{"formula": "a rearranged form of bare monoclinic HfO2(001), after adsorbing 0.9 HF per nm²", "case": "1.05 nm² cell", "xc": "r2SCAN+rVV10", "initial mean Bader charge of surface Hf later bonded to 1 added F [e]": 2.65, "mean Bader charge of surface Hf bonded to 1 added F, after modification [e]": 2.72, "mean Hf–O back-bond length before modification, for back bonds that stay intact, surface Hf bonded to 1 of the added F [angstrom]": 2.056, "avg. Hf-O back bond length, modified surface, intact bonds, surface Hf with 1 added F [angstrom]": 2.127}
{"formula": "(10-10)-oriented β-Si3N4 with HCl adsorbed on its bare surface to an areal density of 2.3 nm⁻²", "case": "1.32 nm^2 surface supercell", "xc": "r2SCAN+rVV10", "remark": "a rebuilt layer, which a real surface needn't reach", "initial mean Bader charge of surface N later bonded to 1 added H [e]": -2.28, "mean Bader charge of surface N bonded to 1 added H, after modification [e]": -2.03, "mean N–Si back-bond length before modification, for back bonds that stay intact, surface N bonded to 1 of the added H [angstrom]": 1.614, "avg. N-Si back bond length, modified surface, intact bonds, surface N with 1 added H [angstrom]": 1.692}
{"formula": "rearranged hydroxyl-terminated (OH) hexagonal La2O3(0001) slab after HF adsorption at 5.0 molecules nm⁻²", "case": "1.20 nm^2 surface supercell", "xc": "r2SCAN+rVV10", "remark": "a rebuilt layer, which a real surface needn't reach", "initial mean Bader charge of surface O later bonded to 1 added H [e]": -1.39, "mean Bader charge of surface O bonded to 1 added H, after modification [e]": -1.36, "mean O–La back-bond length before modification, for back bonds that stay intact, surface O bonded to 1 of the added H [angstrom]": 2.580, "avg. O-La back bond length, modified surface, intact bonds, surface O with 1 added H [angstrom]": 2.731}
{"formula": "initially bare amorphous InGaZnO4, after adsorbing 12.0 H per nm²", "case": "1.16 nm² cell", "xc": "r2SCAN+rVV10", "remark": "a rebuilt layer, which a real surface needn't reach; one patch of a glass that a learned potential made", "initial mean Bader charge of surface Ga later bonded to 1 added H [e]": 1.89, "mean Bader charge of surface Ga bonded to 1 added H, after modification [e]": 1.65, "mean Ga–O back-bond length before modification, for back bonds that stay intact, surface Ga bonded to 1 of the added H [angstrom]": 1.881, "avg. Ga-O back bond length, modified surface, intact bonds, surface Ga with 1 added H [angstrom]": 1.889}
{"formula": "rearranged bare (010)-oriented beta-Ga2O3 surface after adsorbing 10.2 × 10¹⁴ H atoms/cm²", "case": "1.37 nm^2 surface supercell", "xc": "r2SCAN+rVV10", "remark": "a rebuilt layer, which a real surface needn't reach", "initial mean Bader charge of surface Ga later bonded to 1 added H [e]": 1.92, "mean Bader charge of surface Ga bonded to 1 added H, after modification [e]": 1.71, "mean Ga–O back-bond length before modification, for back bonds that stay intact, surface Ga bonded to 1 of the added H [angstrom]": 1.968, "avg. Ga-O back bond length, modified surface, intact bonds, surface Ga with 1 added H [angstrom]": 1.952}
{"formula": "AlN(10-10), with one OH on each top Al and one H on each top N, after adsorbing 2.2 HCl per nm²", "case": "0.93 nm² cell", "xc": "r2SCAN+rVV10", "remark": "a rebuilt layer, which a real surface needn't reach; the starting surface has a lower form", "average Bader charge before modification on lifted surface Al bonded to 2 added Cl [e]": 2.52, "mean Bader charge on the modified surface, lifted Al bonded to 2 added Cl [e]": 2.53}
{"formula": "initially bare Ni(111), after adsorbing 28.9 H per nm²", "case": "0.62 nm² cell", "xc": "r2SCAN+rVV10", "initial mean Bader charge of surface Ni later bonded to 1 added H [e]": 0.05, "mean Bader charge of surface Ni bonded to 1 added H, after modification [e]": 0.04, "mean d(Ni–Ni) of intact back bonds, pre-modification, surface Ni receiving 1 added H [angstrom]": 2.448, "⟨d(Ni–Ni)⟩ of the intact back bonds after modification for surface Ni bonded to 1 of the added H atoms [angstrom]": 2.478}
{"formula": "initially bare α-quartz SiO2(0001), closed by siloxane bridges, after adsorbing 2.8 HF per nm²", "case": "1.44 nm² cell", "xc": "r2SCAN+rVV10", "remark": "a rebuilt layer, which a real surface needn't reach", "initial mean Bader charge of surface Si later bonded to 1 added F [e]": 3.35, "mean Bader charge of surface Si bonded to 1 added F, after modification [e]": 3.37, "mean Si–O back-bond length before modification, for back bonds that stay intact, surface Si bonded to 1 of the added F [angstrom]": 1.607, "avg. Si-O back bond length, modified surface, intact bonds, surface Si with 1 added F [angstrom]": 1.607}
{"formula": "I/RuAl(110) with 4.0 I atoms nm⁻² adsorbed on the originally clean surface", "case": "1.00 nm^2 surface supercell", "xc": "r2SCAN+rVV10", "remark": "r2SCAN+rVV10's magnetism here may be an artefact", "initial mean Bader charge of surface Ru later bonded to 1 added I [e]": -1.83, "mean Bader charge of surface Ru bonded to 1 added I, after modification [e]": -1.69, "mean Ru–Al back-bond length before modification, for back bonds that stay intact, surface Ru bonded to 1 of the added I [angstrom]": 2.577, "avg. Ru-Al back bond length, modified surface, intact bonds, surface Ru with 1 added I [angstrom]": 2.593}
{"formula": "bare Au(100) following bromine adsorption, 5.9 × 10¹⁴ cm⁻² Br added", "case": "1.34 nm^2 surface supercell", "xc": "r2SCAN+rVV10", "initial mean Bader charge of surface Au later bonded to 1 added Br [e]": -0.05, "mean Bader charge of surface Au bonded to 1 added Br, after modification [e]": 0.11, "mean d(Au–Au) of intact back bonds, pre-modification, surface Au receiving 1 added Br [angstrom]": 2.891, "⟨d(Au–Au)⟩ of the intact back bonds after modification for surface Au bonded to 1 of the added Br atoms [angstrom]": 2.896}
{"formula": "initially bare (110)-oriented rutile SnO2 after a surface uptake of 2.3 × 10¹⁴ HCl/cm²", "case": "1.29 nm^2 surface supercell", "xc": "r2SCAN+rVV10", "remark": "sensitive to the slab's thickness", "initial mean Bader charge of surface Sn later bonded to 1 added Cl [e]": 2.53, "mean Bader charge of surface Sn bonded to 1 added Cl, after modification [e]": 2.52, "mean Sn–O back-bond length before modification, for back bonds that stay intact, surface Sn bonded to 1 of the added Cl [angstrom]": 2.035, "avg. Sn-O back bond length, modified surface, intact bonds, surface Sn with 1 added Cl [angstrom]": 2.091}
{"formula": "hydroxylated α-Al2O3(0001) with 15.3 bridging OH/nm², after adsorption of 0.7 HF/nm²", "case": "1.37 nm^2 surface supercell", "xc": "r2SCAN+rVV10", "remark": "a rebuilt layer, which a real surface needn't reach", "initial mean Bader charge of surface Al later bonded to 1 added F [e]": 2.60, "mean Bader charge of surface Al bonded to 1 added F, after modification [e]": 2.60, "mean Al–O back-bond length before modification, for back bonds that stay intact, surface Al bonded to 1 of the added F [angstrom]": 1.895, "avg. Al-O back bond length, modified surface, intact bonds, surface Al with 1 added F [angstrom]": 1.885}
{"formula": "bare Cu(110) following iodine adsorption, 2.8 × 10¹⁴ cm⁻² I added", "case": "0.72 nm^2 surface supercell", "xc": "r2SCAN+rVV10", "initial mean Bader charge of surface Cu later bonded to 1 added I [e]": 0.00, "mean Bader charge of surface Cu bonded to 1 added I, after modification [e]": 0.07, "mean d(Cu–Cu) of intact back bonds, pre-modification, surface Cu receiving 1 added I [angstrom]": 2.474, "⟨d(Cu–Cu)⟩ of the intact back bonds after modification for surface Cu bonded to 1 of the added I atoms [angstrom]": 2.494}
{"formula": "HBr-adsorbed InP(110) (surface density 6.1 HBr nm⁻², no preadsorbed species)", "case": "1.47 nm^2 surface supercell", "xc": "r2SCAN+rVV10", "remark": "a rebuilt layer, which a real surface needn't reach", "average Bader charge before modification on lifted surface P bonded to 2 added H [e]": -0.82, "mean Bader charge on the modified surface, lifted P bonded to 2 added H [e]": 0.76, "average pre-modification P–In bond distance over the unbroken backbonds of lifted surface P coordinated to 2 added H [angstrom]": 2.509, "average post-modification P–In bond distance over the unbroken backbonds of lifted surface P coordinated to 2 added H [angstrom]": 2.600}
{"formula": "bare Al(110) following fluorine adsorption, 8.9 × 10¹⁴ cm⁻² F added", "case": "0.90 nm^2 surface supercell", "xc": "r2SCAN+rVV10", "remark": "a rebuilt layer, which a real surface needn't reach", "initial mean Bader charge of surface Al later bonded to 1 added F [e]": -0.07, "mean Bader charge of surface Al bonded to 1 added F, after modification [e]": 0.39, "mean d(Al–Al) of intact back bonds, pre-modification, surface Al receiving 1 added F [angstrom]": 2.787, "⟨d(Al–Al)⟩ of the intact back bonds after modification for surface Al bonded to 1 of the added F atoms [angstrom]": 2.789}
{"formula": "bare Ir(111) following bromine adsorption, 3.9 × 10¹⁴ cm⁻² Br added", "case": "0.76 nm^2 surface supercell", "xc": "r2SCAN+rVV10", "initial mean Bader charge of surface Ir later bonded to 1 added Br [e]": -0.07, "mean Bader charge of surface Ir bonded to 1 added Br, after modification [e]": 0.02, "mean d(Ir–Ir) of intact back bonds, pre-modification, surface Ir receiving 1 added Br [angstrom]": 2.699, "⟨d(Ir–Ir)⟩ of the intact back bonds after modification for surface Ir bonded to 1 of the added Br atoms [angstrom]": 2.705}
{"formula": "initially clean bixbyite In2O3(111) with 1.7 O atoms per nm² each replaced by 2 Br", "case": "1.78 nm^2 surface supercell", "xc": "r2SCAN+rVV10", "initial mean Bader charge of surface In later bonded to 1 added Br [e]": 1.92, "mean Bader charge of surface In bonded to 1 added Br, after modification [e]": 1.91, "mean In–O back-bond length before modification, for back bonds that stay intact, surface In bonded to 1 of the added Br [angstrom]": 2.196, "avg. In-O back bond length, modified surface, intact bonds, surface In with 1 added Br [angstrom]": 2.186}
{"formula": "hydroxylated bixbyite Y2O3(111) (3.1 bridging OH/nm²) after adsorption of 0.5 HF/nm²", "case": "1.94 nm^2 surface supercell", "xc": "r2SCAN+rVV10", "initial mean Bader charge of surface O later bonded to 1 added H [e]": -1.46, "mean Bader charge of surface O bonded to 1 added H, after modification [e]": -1.36, "mean O–Y back-bond length before modification, for back bonds that stay intact, surface O bonded to 1 of the added H [angstrom]": 2.216, "avg. O-Y back bond length, modified surface, intact bonds, surface O with 1 added H [angstrom]": 2.464}
{"formula": "Si(110)-H surface with 4.8 nm⁻² of additional adsorbed H on top of one H per top Si atom", "case": "1.25 nm^2 surface supercell", "xc": "r2SCAN+rVV10", "remark": "a rebuilt layer, which a real surface needn't reach", "initial mean Bader charge of surface Si later bonded to 1 added H [e]": 0.22, "mean Bader charge of surface Si bonded to 1 added H, after modification [e]": 0.90, "mean d(Si–Si) of intact back bonds, pre-modification, surface Si receiving 1 added H [angstrom]": 2.351, "⟨d(Si–Si)⟩ of the intact back bonds after modification for surface Si bonded to 1 of the added H atoms [angstrom]": 2.345}
{"formula": "initially bare cubic TaN(100) after substitution of 2.6 N per nm², each by 3 F", "case": "0.77 nm^2 surface supercell", "xc": "r2SCAN+rVV10", "remark": "r2SCAN+rVV10's magnetism here may be an artefact; the starting surface has a lower form", "initial mean Bader charge of surface Ta later bonded to 1 added F [e]": 1.90, "mean Bader charge of surface Ta bonded to 1 added F, after modification [e]": 2.04, "mean Ta–N back-bond length before modification, for back bonds that stay intact, surface Ta bonded to 1 of the added F [angstrom]": 2.185, "avg. Ta-N back bond length, modified surface, intact bonds, surface Ta with 1 added F [angstrom]": 2.204}
{"formula": "initially clean monoclinic ZrO2(-111) with 10.5 HBr per nm² adsorbed", "case": "1.33 nm^2 surface supercell", "xc": "r2SCAN+rVV10", "remark": "a rebuilt layer, which a real surface needn't reach", "average Bader charge before modification on lifted surface Zr bonded to 2 added Br [e]": 2.65, "mean Bader charge on the modified surface, lifted Zr bonded to 2 added Br [e]": 2.54, "average pre-modification Zr–O bond distance over the unbroken backbonds of lifted surface Zr coordinated to 2 added Br [angstrom]": 2.086, "average post-modification Zr–O bond distance over the unbroken backbonds of lifted surface Zr coordinated to 2 added Br [angstrom]": 2.139}
{"formula": "initially unpassivated, dimerized diamond (100) in the symmetric (2×1) structure, after adsorbing 11.9 hydrogen atoms per nm²", "case": "1.01 nm^2 surface supercell", "xc": "r2SCAN+rVV10", "remark": "r2SCAN+rVV10's magnetism here may be an artefact", "initial mean Bader charge of surface C later bonded to 1 added H [e]": -0.04, "mean Bader charge of surface C bonded to 1 added H, after modification [e]": 0.02, "mean d(C–C) of intact back bonds, pre-modification, surface C receiving 1 added H [angstrom]": 1.469, "⟨d(C–C)⟩ of the intact back bonds after modification for surface C bonded to 1 of the added H atoms [angstrom]": 1.563}
{"formula": "initially bare TiN(100), after adsorbing 8.4 Cl per nm²", "case": "0.71 nm² cell", "xc": "r2SCAN+rVV10", "initial mean Bader charge of surface Ti later bonded to 1 added Cl [e]": 1.84, "mean Bader charge of surface Ti bonded to 1 added Cl, after modification [e]": 2.00, "mean Ti–N back-bond length before modification, for back bonds that stay intact, surface Ti bonded to 1 of the added Cl [angstrom]": 2.092, "avg. Ti-N back bond length, modified surface, intact bonds, surface Ti with 1 added Cl [angstrom]": 2.159}
{"formula": "bare Pt(111) following chlorine adsorption, 15.0 × 10¹⁴ cm⁻² Cl added", "case": "0.80 nm^2 surface supercell", "xc": "r2SCAN+rVV10", "remark": "a rebuilt layer, which a real surface needn't reach; r2SCAN+rVV10's magnetism here may be an artefact", "initial mean Bader charge of surface Pt later bonded to 1 added Cl [e]": -0.04, "mean Bader charge of surface Pt bonded to 1 added Cl, after modification [e]": 0.15, "mean d(Pt–Pt) of intact back bonds, pre-modification, surface Pt receiving 1 added Cl [angstrom]": 2.782, "⟨d(Pt–Pt)⟩ of the intact back bonds after modification for surface Pt bonded to 1 of the added Cl atoms [angstrom]": 2.777}
{"formula": "bare Rh(111) following hydrogen adsorption, 16.1 × 10¹⁴ cm⁻² H added", "case": "0.75 nm^2 surface supercell", "xc": "r2SCAN+rVV10", "remark": "r2SCAN+rVV10's magnetism here may be an artefact", "initial mean Bader charge of surface Rh later bonded to 3 added H [e]": -0.05, "mean Bader charge of surface Rh bonded to 3 added H, after modification [e]": 0.13, "mean d(Rh–Rh) of intact back bonds, pre-modification, surface Rh receiving 3 added H [angstrom]": 2.668, "⟨d(Rh–Rh)⟩ of the intact back bonds after modification for surface Rh bonded to 3 of the added H atoms [angstrom]": 2.683}
{"formula": "initially bare wurtzite ZnO(10-10) with 8.9 × 10¹⁴ O cm⁻² replaced by S", "case": "1.34 nm^2 surface supercell", "xc": "r2SCAN+rVV10", "remark": "a rebuilt layer, which a real surface needn't reach", "initial mean Bader charge of surface Zn later bonded to 1 added S [e]": 1.28, "mean Bader charge of surface Zn bonded to 1 added S, after modification [e]": 1.18, "mean Zn–O back-bond length before modification, for back bonds that stay intact, surface Zn bonded to 1 of the added S [angstrom]": 1.966, "avg. Zn-O back bond length, modified surface, intact bonds, surface Zn with 1 added S [angstrom]": 1.964}
{"formula": "N/NiAl(110) with 1.1 N atoms nm⁻² adsorbed on the originally clean surface", "case": "0.92 nm^2 surface supercell", "xc": "r2SCAN+rVV10", "initial mean Bader charge of surface Ni later bonded to 1 added N [e]": -1.80, "mean Bader charge of surface Ni bonded to 1 added N, after modification [e]": -1.11, "mean Ni–Al back-bond length before modification, for back bonds that stay intact, surface Ni bonded to 1 of the added N [angstrom]": 2.448, "avg. Ni-Al back bond length, modified surface, intact bonds, surface Ni with 1 added N [angstrom]": 2.504}
{"formula": "initially bare NiSi(010), in the setting Pnma, whose b is the shortest axis, after adsorbing 0.9 F per nm²", "case": "1.13 nm² cell", "xc": "r2SCAN+rVV10", "remark": "a rebuilt layer, which a real surface needn't reach; the starting surface has a lower form", "initial mean Bader charge of surface Si later bonded to 1 added F [e]": 0.30, "mean Bader charge of surface Si bonded to 1 added F, after modification [e]": 1.06, "mean Si–Ni back-bond length before modification, for back bonds that stay intact, surface Si bonded to 1 of the added F [angstrom]": 2.386, "avg. Si-Ni back bond length, modified surface, intact bonds, surface Si with 1 added F [angstrom]": 2.372}
{"formula": "originally adsorbate-free Ge(100) with buckled dimer rows in p(2×2) order, with 4.7 HF nm⁻² added by adsorption", "case": "1.28 nm^2 surface supercell", "xc": "r2SCAN+rVV10", "remark": "a rebuilt layer, which a real surface needn't reach", "initial mean Bader charge of surface Ge later bonded to 1 added H [e]": 0.07, "mean Bader charge of surface Ge bonded to 1 added H, after modification [e]": 0.34, "mean d(Ge–Ge) of intact back bonds, pre-modification, surface Ge receiving 1 added H [angstrom]": 2.499, "⟨d(Ge–Ge)⟩ of the intact back bonds after modification for surface Ge bonded to 1 of the added H atoms [angstrom]": 2.455}
{"formula": "bare Ru(0001) following hydrogen adsorption, 7.9 × 10¹⁴ cm⁻² H added", "case": "0.76 nm^2 surface supercell", "xc": "r2SCAN+rVV10", "initial mean Bader charge of surface Ru later bonded to 1 added H [e]": -0.06, "mean Bader charge of surface Ru bonded to 1 added H, after modification [e]": 0.06, "mean d(Ru–Ru) of intact back bonds, pre-modification, surface Ru receiving 1 added H [angstrom]": 2.656, "⟨d(Ru–Ru)⟩ of the intact back bonds after modification for surface Ru bonded to 1 of the added H atoms [angstrom]": 2.656}
{"formula": "initially bare MgO(100), after adsorbing 5.7 HBr per nm²", "case": "1.41 nm² cell", "xc": "r2SCAN+rVV10", "remark": "a rebuilt layer, which a real surface needn't reach", "average Bader charge before modification on lifted surface Mg bonded to 3 added Br [e]": 1.74, "mean Bader charge on the modified surface, lifted Mg bonded to 3 added Br [e]": 1.69}
{"formula": "initially bare rutile TiO2(110), after adsorbing 0.9 HF per nm²", "case": "1.15 nm² cell", "xc": "r2SCAN+rVV10", "remark": "sensitive to the slab's thickness", "initial mean Bader charge of surface Ti later bonded to 1 added F [e]": 2.33, "mean Bader charge of surface Ti bonded to 1 added F, after modification [e]": 2.40, "mean Ti–O back-bond length before modification, for back bonds that stay intact, surface Ti bonded to 1 of the added F [angstrom]": 1.911, "avg. Ti-O back bond length, modified surface, intact bonds, surface Ti with 1 added F [angstrom]": 2.005}